LaNb2Ga2 (space group I4/mmm); r2SCAN (remark: metallic, and in good metals electrons carry most of the heat); B/G 2.90; longitudinal sound velocity vL 4.55 km/s; speed of sound (transverse waves) 2.21 km/s; average sound velocity 2.48 km/s; T_Debye 268 K; minimum lattice thermal conductivity κ_min 0.65 W/mK
InAg₂Ba₄ (space group R-3m, no. 166); r2SCAN (remark: metallic, and in good metals electrons carry most of the heat); B/G 1.72; longitudinal sound velocity vL 2.54 km/s; speed of sound (transverse waves) 1.45 km/s; average sound velocity 1.62 km/s; T_Debye 140 K; minimum lattice thermal conductivity κ_min 0.26 W/mK
NbAgCs₂S₄ (space group Fddd, no. 70); r²SCAN+rVV10; B/G 2.47; longitudinal sound velocity vL 2.75 km/s; speed of sound (transverse waves) 1.41 km/s; average sound velocity 1.58 km/s; T_Debye 149 K; minimum lattice thermal conductivity κ_min 0.31 W/mK
G-lanthanum pyrosilicate; r2SCAN; B/G 2.14; longitudinal sound velocity vL 5.52 km/s; speed of sound (transverse waves) 2.96 km/s; average sound velocity 3.31 km/s; T_Debye 405 K; minimum lattice thermal conductivity κ_min 1.1 W/mK